Simulation summary

Compound & Case & Theory & Transition-state interatomic distance of the H–Ge bond made in the reaction [Å] & TS bond length of the Si–H bond that is cleaved [Å] & Lower bound on the magnitude of the imaginary frequency at the transition state [1/cm] \\
\hline
clean Ge(001)-(2×1) apart from the reaction site & reaction SiH2* → SiH* + H* (decomposition of an adsorbed fragment; the group's H moves to a surface Ge atom that is two bonds from its site) bridging the two atoms of one dimer (Ge and Ge), surface cell area 2.56 nm² & r²SCAN+rVV10 & 1.73 & 2.11 & 819 \\